First-principles data

CH3CNHC on Ru(10-15) | rev-vdW-DF2 | shortest C-Ru distance (adsorbate C, surface Ru) 1.99 angstrom | largest C-N bond length inside the adsorbate 1.39 angstrom | N–H bond distance in the adsorbate 1.03 angstrom | adsorbate C–C bond length 1.50 angstrom | largest C-H bond length inside the adsorbate 1.11 angstrom